Computed values

| formula | case | functional | remark | magnitude of the difference between its faces' vacuum levels [eV] |
|---|---|---|---|---|
| a free-standing (110) film of 8 cation layers cut from monoclinic (P21/c) ZrO2 | with 2 H2O taken up on each face per 39 Å² cell | LDA on r2SCAN+rVV10 geometries | not checked against measurements; sensitive to the arrangement of H | 0.02 |
| free-standing (100) slab of tetragonal (P42/nmc) HfO₂ with 8 cation layers | indexed on a 3.6 × 3.6 × 5.2 Å cell, with 3 HF taken up on each face per 37 Å² cell | r2SCAN+rVV10 | not checked against measurements; it may have no barrier to the lower form; sensitive to the arrangement of H; only metastable | 0.00 |